First-principles data

Q: What does r²SCAN give for a neutral Na vacancy (site 2 of 2) in Na2AgTlF6 in R3 (30-atom cell)?
A: The mean outward shift of the defect site's first shell of neighbours is 0.240 Å and the largest shift of a host atom is 0.382 Å.

Q: What does r²SCAN give for a neutral Ag vacancy in AgRh2Hf in P4/mmm, tetragonal (32 atoms per supercell)?
A: The mean outward shift of the defect site's first shell of neighbours is -0.062 Å and the largest shift of a host atom is 0.112 Å.

Q: What does r2SCAN+rVV10 give for neutral Se on the S site (site 1 of 3) in W3NbS6Se2 in P-6m2, hexagonal (36 atoms per supercell)?
A: The mean outward shift of the defect site's first shell of neighbours is 0.043 Å and the largest shift of a host atom is 0.049 Å.

Task: estimate the r²SCAN result for a neutral P vacancy in La3PSe2 in Immm, orthorhombic (30 atoms per supercell).
Answer: mean outward shift of the defect site's first shell of neighbours 0.108 Å and largest shift of a host atom 0.131 Å

Q: What does r²SCAN give for a neutral Mo-on-Nb antisite in NbW4Mo5 in P4/mmm (40-atom cell)?
A: The mean outward shift of the defect site's first shell of neighbours is -0.019 Å and the largest shift of a host atom is 0.020 Å.

Q: What does r²SCAN give for a neutral Mo vacancy in MoBa2O4 in I4/mmm, tetragonal (35 atoms per supercell)?
A: The mean outward shift of the defect site's first shell of neighbours is 0.236 Å and the largest shift of a host atom is 0.406 Å.

Q: What does r²SCAN give for neutral Mg on the Bi site in Bi2AuMg6 in P-62m, hexagonal (27 atoms per supercell)?
A: The mean outward shift of the defect site's first shell of neighbours is 0.011 Å and the largest shift of a host atom is 0.123 Å.

Q: What does GGA-PBEsol give for a neutral Si vacancy (site 11 of 11) in Sn2GeSi11 in Cm, monoclinic (42 atoms per supercell)?
A: The mean outward shift of the defect site's first shell of neighbours is -0.318 Å and the largest shift of a host atom is 0.637 Å.

Task: estimate the r²SCAN result for a neutral Pt-on-Cu antisite (site 1 of 2) in FePtCu2 in I-4m2 (32-atom cell).
Answer: mean outward shift of the defect site's first shell of neighbours 0.035 Å and largest shift of a host atom 0.089 Å

Task: estimate the GGA-PBEsol result for a neutral Fe vacancy (10-fold site) in Fe5HfB2 in Immm, orthorhombic (24 atoms per supercell).
Answer: mean outward shift of the defect site's first shell of neighbours -0.028 Å and largest shift of a host atom 0.034 Å

Q: What does r²SCAN give for a neutral Ti vacancy (site 2 of 2) in AlGaCu2Co2Ti2 in P-4m2, tetragonal (32 atoms per supercell)?
A: The mean outward shift of the defect site's first shell of neighbours is -0.411 Å and the largest shift of a host atom is 0.937 Å.

Q: What does HSE give for neutral Mg on the Zn site (site 4 of 4) in Zn4HgMgS6 in P3m1, trigonal (36 atoms per supercell)?
A: The mean outward shift of the defect site's first shell of neighbours is 0.069 Å and the largest shift of a host atom is 0.071 Å.